Computed values

## Na2ZnSnSe2S2 (space group C2)
DFT-r2SCAN results
relative permittivity εr (electronic contribution, averaged over directions): 4.610
isotropically averaged refractive index n(λ → ∞): 2.147

## MgBeSi2As4 (space group #82)
DFT (LDA) results
remark: doubtful
relative permittivity εr (electronic contribution, averaged over directions): 10.99
isotropically averaged refractive index n(λ → ∞): 3.316

## Cu2CdO4 (copper cadmium oxide) (space group #141)
DFT-PBEsol results
remark: doubtful
relative permittivity εr (electronic contribution, averaged over directions): 8.264
isotropically averaged refractive index n(λ → ∞): 2.875

## BaAg2SiS3Se (space group #8)
HLE16 results
relative permittivity εr (electronic contribution, averaged over directions): 4.613
isotropically averaged refractive index n(λ → ∞): 2.148

## NiAs-type MgSe
DFT-PBEsol results
relative permittivity εr (electronic contribution, averaged over directions): 6.763
isotropically averaged refractive index n(λ → ∞): 2.601
signed birefringence (nε − nω): 0.001
measured: MgSe (phase not stated): refractive index 2.44 (at 589 nm); MgSe (rock-salt, Fm-3m): electronic permittivity 5.95

## Sr3Ti2SnO9 (strontium titanium tin oxide) (space group #164), -3.6% axial strain along [11-20] at fixed cross-section
DFT-r2SCAN results
relative permittivity εr (electronic contribution, averaged over directions): 4.789
isotropically averaged refractive index n(λ → ∞): 2.188

## AgCuSc2S4 (silver copper scandium sulfide) (space group #121)
DFT-r2SCAN results
relative permittivity εr (electronic contribution, averaged over directions): 6.753
isotropically averaged refractive index n(λ → ∞): 2.599

## Pb2Sb2O4BrCl (space group #38)
AM05 results
relative permittivity εr (electronic contribution, averaged over directions): 5.829
isotropically averaged refractive index n(λ → ∞): 2.414